Q: What does r²SCAN+rVV10 give for RbMnScTe3 [Cmcm]?
A: The distance to the next valence band of its spin is 0.07 eV.

Q: What does r²SCAN give for ZrNb3In2C2 [P3m1]?
A: The nearest neighbours (Nb–C) is 2.20 Å, the nearest neighbours (Zr–C) is 2.27 Å and the nearest neighbours (Nb–In) is 3.04 Å.

Task: estimate the r²SCAN result for Hf2As [Pnma].
Answer: volume 19.3 Å³ per atom

Task: estimate the r²SCAN result for Cu2AuSi [Pnma].
Answer: field gradient Vzz (Cu) 1.02 ×10²¹ V/m², field gradient's asymmetry (Cu) 0.55, quadrupole coupling size (Cu) 5.42 MHz, highest NQR line (Cu) 2.84 MHz, field gradient Vzz (Si) 2.81 ×10²¹ V/m² and field gradient's asymmetry (Si) 0.79

Q: What does r²SCAN+rVV10 give for InSn4Te5 [Immm]?
A: The absorption of a small sphere in water (400 to 700 nm) is 9.0 μm²/μm³ and the absorption of a small sphere in water (700 to 1350 nm) is 2.0 μm²/μm³.

Task: estimate the r²SCAN result for tantalum oxynitride [I4_1md].
Answer: bulk over shear modulus 3.02, longitudinal sound speed 5.98 km/s, transverse sound speed 2.87 km/s, mean sound speed 3.22 km/s, Debye temperature 407 K and minimum lattice thermal conductivity 1.2 W/(m K)

Task: estimate the r²SCAN result for Ti3Ru4Si [R-3m].
Answer: mean Bader basin volume (Ti) 8.8 Å³, mean Bader basin volume (Ru) 18.0 Å³ and mean Bader basin volume (Si) 12.5 Å³

Q: What does r²SCAN give for Heusler PrAg2In?
A: The nearest neighbours (Ag–In) is 3.09 Å and the nearest neighbours (Pr–Ag) is 3.09 Å.